compound; space group; method; computed energy band gap [eV]
NaZn4Sb3; P63/mmc; HSE06 hybrid DFT; 0.0
half-Heusler NaMgP; -; HSE06 hybrid DFT; 2.4
Bi2SeCl; R-3m; HSE06 hybrid DFT; 0.0
tetragonal WMoO6; P4mm; HSE06 hybrid DFT; 0.9